formula	space group	case	theory	remark	surface energy γ [J m-2]
Al1 N5 Sc4	I4/mmm	(1 1 0) face, 4.4 Å slab	DFT (r2SCAN)	doubtful: it includes the strain energy of another functional's geometry	1.23
Li2PdAl	F-43m	(110) surface, 6.5 Å film	DFT-PBEsol	doubtful: it includes the strain energy of another functional's geometry	1.08
Ag1 As1 Fe1	P4/nmm	(0 0 1) face, 12.0 Å slab	DFT-PBE	doubtful: it includes the strain energy of another functional's geometry	0.67
As1 Cr2 Sb1	P-6m2	(11-20) face, 7.6 Å slab	MACE-MPA-0 (machine-learned potential)	-	1.02
Al1 Na1 Si1	P4/nmm	(1 0 0) face, 6.1 Å slab	RPBE+D3	doubtful: it includes the strain energy of another functional's geometry	0.85
Hg2ZnTe3	Imm2	(010) surface, 13.8 Å film	Stillinger-Weber (force field)	-	0.44
Mo1 Si8 W3	Cmmm	(0 1 0) face, 3.9 Å slab	DFT (r2SCAN)	doubtful: it includes the strain energy of another functional's geometry	2.54
ZrTiO4	P21/m	(010) surface, 5.4 Å film	MACE-MPA-0 (machine-learned potential)	-	0.87
Re1 Sb4	P-1	(0 1 0) face, 6.5 Å slab	optB88-vdW	doubtful: it includes the strain energy of another functional's geometry	0.47
Cr1 Si4 W1	C2/m	(1 0 0) face, 7.7 Å slab	DFT-PBE	doubtful: it includes the strain energy of another functional's geometry	2.32
Mg1 Nb2 O6	P-421m	(1 0 0) face, 9.5 Å slab	DFT-PBE	-	0.76
O1 Rb1 Tl1	P4/nmm	(1 0 0) face, 10.2 Å slab	DFT-PBEsol	-	0.12